| compound | symmetry | theory | average nearest-neighbor distance around Pt (CN = 12) [Å] |
|---|---|---|---|
| RhPtCa2Si2 | P21/m, No. 11 | r2SCAN meta-GGA | 2.833 |
| Pt3Ni5Rh6 | Amm2, No. 38 | DFT (PBEsol) | 2.639 |
| Pt2Co3Fe2 | C2/m, No. 12 | DFT (PBEsol) | 2.603 |
| Rh3NiPt3 | Cmcm | DFT (PBEsol) | 2.707 |